{"formula": "Ru(0001), with a full layer of H in fcc hollows", "case": "N atom (in a molecule with no bond to the surface; bonded to 2 C and Si) of intact adsorbed SiMe3(NEt2), coverage 0.99 per nm²", "xc": "r²SCAN+rVV10", "remark": "at best metastable, as a reacted form is lower", "shortest N–C bond length [angstrom]": 1.44, "longest N–C bond [angstrom]": 1.46, "internuclear distance of the nitrogen-silicon bond [angstrom]": 1.74, "vertical position with respect to the top non-H surface atom prior to adsorption [angstrom]": 4.6}